CuAl₂Si [#194] by rMS-RPBEl -> formation energy 0.18 eV/atom
ordered ScBr₀.₅Cl₂.₅ [#1] by r2SCAN (remark: doubtful: it includes the strain energy of another functional's geometry) -> formation energy -2.37 eV/atom
Na₃VS₂Se₂ [#35] by HSE06 (remark: doubtful: it includes the strain energy of another functional's geometry) -> formation energy -1.07 eV/atom
Pb₄Cd₂Se₃S₃ [#5] by SevenNet-0 (machine-learned potential) -> formation energy -0.53 eV/atom
NiCu4 [I4/m] by r2SCAN+rVV10 -> formation energy 0.02 eV/atom
MgCu₅ [#189] by LDA -> formation energy -0.03 eV/atom
BaCdSe₂ [#194] by LDA (remark: doubtful: it includes the strain energy of another functional's geometry) -> formation energy -1.17 eV/atom
NbVAl₂ [#139] by MS2 (remark: doubtful: it includes the strain energy of another functional's geometry) -> formation energy -0.28 eV/atom
CuInSiS₄ [#82] by AM05 -> formation energy -0.55 eV/atom
BaHBr₂ [#10] by r2SCAN -> formation energy -1.99 eV/atom
Sr₂YLaIr [#123] by revTPSS -> formation energy 0.11 eV/atom
B₅N₄As [#82] by PET-OMAD-S (machine-learned potential) -> formation energy -0.65 eV/atom
Na₂LiMoF₆ [#225] by MS0 -> formation energy -2.61 eV/atom
omeiite (OsAs₂) [#58] by LAK -> formation energy -0.24 eV/atom
Y₄InAl₂N₇ [#160] by r2SCAN -> formation energy -1.34 eV/atom
ScNaO₂ [#166] by RPA@r2SCAN -> formation energy -2.87 eV/atom
CoNi₃Pt₂ [#156] by PBEsol -> formation energy 0.06 eV/atom
CsCdP [#194] by GAM -> formation energy -0.12 eV/atom
Pb₃CdSn₂Te₆ [#38] by PET-OMAD-S (machine-learned potential) -> formation energy -0.32 eV/atom
NbRh₂Cu [#123] by LDA -> formation energy -0.40 eV/atom
Li₂MgThTe₄ [#10] by r2SCAN -> formation energy -1.22 eV/atom
Ba₂Al₂O₅ [#121] by PBEsol+D3 -> formation energy -3.04 eV/atom
KRhTe₂ [#166] by PET-MAD-S 1.6 (machine-learned potential) -> formation energy -0.74 eV/atom
Ca₂AuAs [#225] by PBEsol -> formation energy -0.96 eV/atom
HgInSe [#187] by r2SCAN -> formation energy -0.36 eV/atom
MgYScPd₂ [#119] by mBEEF (remark: doubtful: it includes the strain energy of another functional's geometry) -> formation energy -0.75 eV/atom
WHfTaC₃ [#44] by MS-B86bl -> formation energy -0.45 eV/atom
Mg4AlSn [P4/mmm] by vdW-DF2 -> formation energy -0.06 eV/atom
YScCS [P63mc] by LDA -> formation energy -1.42 eV/atom
ZrAgGa₅ [#123] by r2SCAN -> formation energy -0.15 eV/atom
Cs₅H₄F [#12] by r2SCAN -> formation energy -0.78 eV/atom
Cs₄AuLiAs₂ [#12] by PBEsol+D3(BJ) -> formation energy -0.59 eV/atom